DFT results

Within transition-state theory on rev-vdW-DF2//r2SCAN+rVV10, butanethiol adsorbed on bare Cu(111) (0.88 nm² cell) (remark: this method missed its lab check on desorption) is found to have an Arrhenius activation energy of molecular desorption at 250 °C of 0.82 eV, a log10 of the rate coefficient for molecular desorption in s⁻¹ at 150 °C of 7.4, a log10 of the rate coefficient for molecular desorption in s⁻¹ at 250 °C of 9.3, a log10 of the rate coefficient for molecular desorption in s⁻¹ at 350 °C of 10.6 and a log10 of the rate coefficient for molecular desorption in s⁻¹ at 450 °C of 11.5.
MoCl5 adsorbed on a full inhibitor layer of aniline (bound by aniline + OH* → C6H6N* + H2O; 4.2 per nm²), less one molecule per cell, on a-HfO$_2$ (6.7 OH/nm²) (slab cell with a surface area of 1.19 nm²) was studied in transition-state theory on optB88-vdW//r2SCAN+rVV10 (remark: not checked against measurements; one patch of a glass that a learned potential made; with estimated vibrations), where its Arrhenius activation energy of molecular desorption at 400 °C equals 1.56 eV, its log10 of the rate coefficient for molecular desorption in s⁻¹ at 250 °C equals 4.3, its log10 of the rate coefficient for molecular desorption in s⁻¹ at 400 °C equals 7.7 and its log10 of the rate coefficient for molecular desorption in s⁻¹ at 550 °C equals 9.8.